Simulation summary

| Crystal | Symmetry | Case | Functional | Remark | ω_max(Γ) [cm-1] | lab value |
|---|---|---|---|---|---|---|
| MgZn₃O₄ | Cm | (100) in-plane biaxial strain of -1.2% | MACE-MPA-0 (machine-learned potential) | without LO-TO splitting | 522 | - |
| InGaAs₂ | P3m1 | - | PBEsol+D3(BJ) | without LO-TO splitting | 259 | - |
| Sc₂GeSiO₇ | Cm | - | SevenNet-l3i5 (machine-learned potential) | without LO-TO splitting | 1038 | - |
| BaTi2HfO6 | P4/mmm | - | MACE-MPA-0 (machine-learned potential) | without LO-TO splitting | 777 | - |
| Pb₂ZrSnO₆ | P4/mmm | - | MACE-MPA-0 (machine-learned potential) | without LO-TO splitting | 710 | - |
| FeNiZnPb | P4mm | - | PET-OMat-S (machine-learned potential) | without LO-TO splitting | 200 | - |
| CdHg₃SeTe₃ | Pmm2 | - | Stillinger-Weber (force field) | without LO-TO splitting | 228 | - |
| C | R3̄m | (0001) in-plane biaxial strain of -2% | LDA | without LO-TO splitting | 1730 | unstrained C (diamond, Fd-3m): highest zone-centre phonon 1332.3 cm⁻¹ (triply degenerate, only first-order mode, Raman) |
| ScGa₂Al₃N₆ | C2/m | - | PBEsol | without LO-TO splitting | 706 | - |
| Cs₂SnI₆ | Fm3̄m | (001) in-plane biaxial strain of -0.75% | PBEsol | without LO-TO splitting | 158 | - |
| PbGeSiS6 | P2 | - | SevenNet-l3i5 (machine-learned potential) | without LO-TO splitting | 512 | - |
| B2 NbRu | Pm3̄m | - | PET-OMat-S (machine-learned potential) | without LO-TO splitting | 130 | - |
| LaPd₃Se₄ | Pm3̄n | - | PBE | without LO-TO splitting | 224 | - |
| NiMo₂ | Fm3̄m | - | PET-OMat-S (machine-learned potential) | without LO-TO splitting | 193 | - |
| InAlAsSb | P3m1 | (101̄0) in-plane biaxial strain of +0.75% | LDA | without LO-TO splitting | 340 | - |
| LiCd | Pm3̄m | - | r2SCAN | without LO-TO splitting | 308 | - |